DFT results

With HISS, we obtain for Ti4Au4Al3Tl intermetallic (P-43m) a calculated energy gap of 1.00 eV.
Calculations on a neutral missing gold atom (12-fold site) in Au6Cu intermetallic (P4/mmm) (28-atom cell, Cu-rich) with vdW-DF3-opt1 (remark: doubtful: it includes the strain energy of another functional's geometry) yield a formation energy E_f of 0.77 eV.
Calculations on the lanthanum copper gold germanide LaCuAuGe2 (I-4m2) with PBEsol yield a C33 of 172.8 GPa, a C44 of 35.65 GPa, a Poisson's ratio (Voigt–Reuss–Hill average) of 0.325, a polycrystalline longitudinal elastic wave velocity v_l of 4.130 km/s, a transverse sound velocity v_t of the polycrystalline aggregate of 2.102 km/s and a θ_D^el of 262.8 K.
Calculations on Y2CoAl intermetallic (P4/mmm) with PBEsol yield an incompressibility of 77 GPa.
Calculations on SnSi2Ge3 (P-4m2) with r2SCAN yield a calculated largest gap near E_F of 0.217 eV and a calculated ε(lowest unoccupied) − ε(highest occupied) of 0.217 eV.
With PBEsol+DMFT, we obtain for a FeTeO3F(001) slab (P21/c) (6.2 Å film) (remark: not the ground state) a largest persistent d-electron local moment in the paramagnet of 4.701 μB and a largest instantaneous d-electron local moment of 4.729 μB.
Calculations on La3P2S (P-3m1) with PBEsol yield a DOS within ~0.2 eV of E_F of 0.307 states/eV per atom, a Hill-averaged shear modulus G_H of 46.64 GPa, a polycrystalline Young's modulus (Hill) of 117.5 GPa, a C11 of 141.9 GPa, a C12 of 44.36 GPa and a C13 of 60.63 GPa.
With B3PW91, we obtain for chalcopyrite MgGeP2 a calculated largest gap near E_F of 2.548 eV and a calculated ε(lowest unoccupied) − ε(highest occupied) of 2.548 eV. Experiment gives MgGeP2 (sphalerite, F-43m) a band gap of 2.0 eV.
With HSE06, we obtain for the scandium zinc silicide Sc6Zn5Si (Cmmm) a heat of formation of -0.46 eV per atom.
Calculations on a neutral arsenic-on-iron antisite in strontium copper iron arsenide Sr3Cu2Fe2As4 (P-3m1) (33-atom cell) with PBEsol+DMFT yield a largest persistent d-electron local moment in the paramagnet of 2.408 μB and a largest instantaneous d-electron local moment of 2.674 μB.
With HSE06, we obtain for W substituting for U in YUO4 (I41/amd) (1 in 4) (remark: doubtful) a DOS within ~0.4 eV of E_F of 0.002 states/eV per atom.
With PBEsol, we obtain for the yttrium selenide YSe2 (P-1) a volume of 25.6 Å³ per atom.
With PET-OMAD-S (machine-learned potential), we obtain for VRh8 intermetallic (I4/mmm) (remark: without LO-TO splitting) a highest optical phonon frequency at Γ of 255 1/cm.
With r2SCAN, we obtain for the rubidium potassium copper arsenide Rb3K2CuAs2 (R-3m) an incompressibility of 19 GPa.
With LDA, we obtain for a neutral missing oxygen atom (site 2 of 7) in Na2S2O7 (P-1) (44-atom cell, from the pure elements) (remark: doubtful: it includes the strain energy of another functional's geometry) a formation energy E_f of 2.76 eV.
Calculations on a neutral missing oxygen atom (site 3 of 3) in CuBaK2N6O12 (Fmmm) (44-atom cell, from the pure elements) with PBEsol yield a formation energy E_f of 2.14 eV.